Computed values

crystal & symmetry & system & method & result \\
\hline
Al4Cu2AsPSe4 & No. 21 & - & BEEF-vdW & mh* (harmonic average over directions) 0.434 m0; G_Hill 31.39 GPa; isotropic Young's modulus in the Voigt–Reuss–Hill (VRH) scheme 81.05 GPa; Γ-point frequency of the computational cell's topmost phonon branch 411.9 cm⁻¹; ΔE_mix vs. I-4m2 CuAl2AsSe2 and I-4m2 CuAl2PSe2 0.623 meV/atom; VRH Poisson's ratio 0.291 \\
Ir2SrB2 & No. 70 & point defect C_B, 1 in 12 & optB88-vdW & density of states N(E) averaged over approximately EF ± 0.4 eV 0.209 states/eV per atom \\